With DFT (LDA), we obtain for orthorhombic NiCo₂Fe (Cmmm, No. 65) (-1.5% equibiaxial strain in (001)) a net magnetic moment of 1.66 μB per atom.
With DFT (r2SCAN), we obtain for orthorhombic Fe₃C (Pnma, No. 62) (+1.5% equibiaxial strain in (100)) a net magnetic moment of 1.60 μB per atom. Experiment gives unstrained Fe3C (cementite, Pnma) a saturation moment per atom of 1.2 μB (291 K, average per Fe atom at 18 C).